DFT results

DFT-PBEsol run on RhCo6Pt (P4/mmm), neutral Co vacancy (next to 8 Co, 2 Pt and 2 Rh), 32-atom cell finished: density of states N(E) averaged over approximately EF ± 0.4 eV = 1.286 states/eV per atom, degree of spin polarisation around EF = -45.68 %, net magnetic moment of the simulation cell (spin only) = 43.86 μ_B, highest spin magnetic moment among all atomic sites = 1.819 μ_B
optB86b-vdW run on MoBiO₄ (Pnc2), (010) surface plane, 8.1-Å-thick slab finished: net magnetization = 0.17 μ_B/atom
PET-OMat-S (machine-learned potential) run on W₂Mo₃S₉Se, neutral S-site vacancy (site 8 of 9) in a sheet, 30-atom host supercell, chemical potentials taken from the elemental phases finished: formation enthalpy = 2.93 eV
DFT-HSE06 run on HgZn₂S₃ (Fdd2), (010) surface plane, 17.6-Å-thick slab finished: E_vac − E_CBM = 4.13 eV
rMS-RPBEl run on HgZn₄S₂Te₃ (R3m), neutral S-site vacancy (site 2 of 2), 40-atom host supercell, chemical potentials taken from the elemental phases (remark: doubtful: it includes the strain energy of another functional's geometry) finished: formation enthalpy = 3.28 eV
mBEEF run on Y₃Rh₂Sn (P4/mmm), (110) surface plane, 9.5-Å-thick slab finished: density of states N(E) averaged over approximately EF ± 0.2 eV = 0.719 states/eV per atom
r2SCAN+SOC run on CoPt₂Al₄ (R-3m), (0001) surface plane, 13.5-Å-thick slab finished: surface energy per unit area = 1.51 J/m2
DFT-HSE06 run on RuCo₂Ni₂Al₅ (Amm2), (010) surface plane, 6.0-Å-thick slab finished: density of states N(E) averaged over approximately EF ± 0.2 eV = 0.234 states/eV per atom, degree of spin polarisation around EF = -6.48 %, highest spin magnetic moment among all atomic sites = 1.743 μ_B
vdW-DF-cx run on Zr₄C₃P (R-3m) (remark: doubtful: it includes the strain energy of another functional's geometry) finished: enthalpy of formation = -1.12 eV/atom
v2-sregTM run on Hf₂NbTe₆, neutral Te-site vacancy (next to 1 Hf and 2 Nb) in a sheet, simulation box of 27 atoms (remark: doubtful: the result may have an error that comes from the set-up or the analysis) finished: workfunction = 4.75 eV
PET-OMat-S (machine-learned potential) run on Ag₂GaS₃ (Cc) finished: bulk modulus K = 58 GPa
r2SCAN+rVV10 run on BaCo2B2 (I4/mmm), (101) surface, 13.7 Å film finished: density of states N(E) averaged over approximately EF ± 0.2 eV = 0.423 states/eV per atom